Computed values

substitutional N_O defect at the (100) 180° domain wall of Pca2_1 HfO2, with the tetragonal pattern reversed and the polar layers in register, charge -1, defect at (0.25, 0.75, 0.25) of the non-polar parent's cell, 3-fold O site, one defect per 51 Å² of wall; r²SCAN+rVV10 (remark: not checked against measurements; uncorrected for its images' field, which can attract the wall); binding energy to the wall (positive if they attract): 0.064 eV; size of its energy difference between the two domains: 0.001 eV
Nb in place of Ti at the 180° domain wall on (100) in tetragonal BaTiO3, with a and b clamped to SrTiO3, charge +1, defect at (0.5, 0.5, 0.5) of the non-polar parent's cell, one defect per 65 Å² of wall; LDA on r²SCAN+rVV10 geometries (remark: not checked against measurements; uncorrected for its images' field, which can attract the wall); binding energy to the wall (positive if they attract): 0.003 eV; size of its energy difference between the two domains: 0.001 eV